First-principles data

Formula & Case & Functional & Remark & Result \\
\hline
Ge3≡Ge• dangling bond near the GeO$_2$/Ge(001) interface & 1.5 Å into the Ge from interface 2, total charge 0, reaction: Ge• + H2 → Ge-H + H & HISS & one path at one site in one model; the released atom ends up bonded, not free; the reactants have a lower arrangement; not checked against measurements & initial-state energy on the reaction path, measured from the bare neutral dangling bond and isolated H$_2$ 0.25 eV \\
a C dangling bond (backed by three Si) near the interface of SiO2 on the polar faces of 4H-SiC & 0.8 Å into the 4H-SiC from interface 2, the C face, (000-1), of 4H-SiC against SiO2, total charge 0, reaction: C• + H2 → C-H + H & RPBE & one path at one site in one model; the same calculation in HSE06 missed its lab check & initial-state energy on the reaction path, measured from the bare neutral dangling bond and isolated H$_2$ 1.00 eV; transition-state energy relative to the isolated neutral dangling bond and gas-phase H$_2$ 1.02 eV; ΔE(∞), reactants and products each at infinite separation 0.35 eV \\
a Ge dangling bond (backed by two Si and one Ge) near the interface of SiO2 on relaxed Si0.75Ge0.25(001) & 0.9 Å into the Si0.75Ge0.25 from interface 1, total charge 0, reaction: Ge• + H2 → Ge-H + H & r2SCAN & one path at one site in one model; the released atom ends up bonded, not free; an end point may not be fully relaxed; the same calculation in HSE06 missed its lab check & initial-state energy on the reaction path, measured from the bare neutral dangling bond and isolated H$_2$ 0.00 eV; transition-state energy relative to the isolated neutral dangling bond and gas-phase H$_2$ 1.27 eV; formation energy of the final state from the neutral dangling bond and gas-phase H$_2$ 0.75 eV; ΔE(∞), reactants and products each at infinite separation 1.36 eV \\
near-interface Ge dangling-bond defect backed by one Ge and two Si at SiO$_2$ on relaxed Si$_{0.5}$Ge$_{0.5}$(001) & 0.5 Å into the Si0.5Ge0.5 from interface 2, total charge 0, reaction: Ge• + H2 → Ge-H + H & HSE06 & one path at one site in one model; the released atom ends up bonded, not free; this method missed its lab check & initial-state energy on the reaction path, measured from the bare neutral dangling bond and isolated H$_2$ 0.01 eV; transition-state energy relative to the isolated neutral dangling bond and gas-phase H$_2$ 1.49 eV; ΔE(∞), reactants and products each at infinite separation 1.36 eV \\